Al vacancy in the interfacial region of pseudomorphic Al0.25Ga0.75N on GaN(0001), 6.1 Å into the Al0.25Ga0.75N from interface 2, the N face, (000-1), of GaN against Al0.25Ga0.75N, at a site bonded to 4 N | TASK (remark: one site in one model; shallow levels aren't counted; the defect moves or rebonds away from this site) | thermodynamically stable charge state for EF at the GaN valence band maximum: 3 e | stable charge q at the GaN conduction-band edge Fermi level position: -3 e